Calculated properties

DFT (r2SCAN) predicts that monoclinic La2InAlO6 in P21/c has a splitting of the top two valence bands of 0.00 eV.
DFT (r2SCAN) gives usovite (Ba2CaMgAl2F14) a splitting of the top two valence bands of 0.00 eV.
DFT (r2SCAN) gives trigonal BiZnInF6 in P312 a splitting of the top two valence bands of 1.36 eV.
r2SCAN+rVV10 predicts that triclinic C4H6O2S4 in P-1 has a splitting of the top two valence bands of 0.09 eV.
DFT (r2SCAN) predicts that monoclinic Na2YRhO4 in P2/m has a splitting of the top two valence bands of 0.52 eV.
r2SCAN+rVV10 predicts that triclinic (C6H10N2)(ClO4)2 in P-1 has a splitting of the top two valence bands of 0.11 eV.
DFT (r2SCAN) gives orthorhombic Ba2Y3Si2O8F5 in Pba2 a splitting of the top two valence bands of 0.00 eV.
DFT (r2SCAN) predicts that monoclinic CuAlW2O8 in P2/c has a splitting of the top two valence bands of 0.29 eV.
r2SCAN+rVV10 gives cubic Rb6SrCl8 in Fm-3m a splitting of the top two valence bands of 0.00 eV.
DFT (r2SCAN) gives monoclinic Ba2NdNbO6 in C2/m a splitting of the top two valence bands of 0.06 eV.
DFT (r2SCAN) gives monoclinic LaWO4Br in C2/m a splitting of the top two valence bands of 0.44 eV.
r2SCAN+rVV10 gives monoclinic C4H14Br2N2O in C2/c a splitting of the top two valence bands of 0.02 eV.